DFT results

## β-NiMn, (110) surface, 8.1 Å thick film
DFT (PBEsol) results
surface energy: 2.0 J/m²